Simulation summary

Formula & Symmetry & System & Functional & Result \\
\hline
SnAl$_{2}$PbO$_{6}$ & R3, no. 146 & - & DFT (PBE) & energy of formation -2.1 eV/atom \\
(001)-oriented rock-salt LaAs surface & Fm-3m, no. 225 & film thickness 6.2 Å & DFT (PBE) & density of states within about 0.2 eV of the Fermi level 0.062 states/eV per atom \\